HSE run on Pd2YMg2 (I4/mmm), using the Mg2YNi2 cell parameters finished: lowest q = 0 optical phonon frequency ν_opt (minus sign if imaginary) = 105.1 1/cm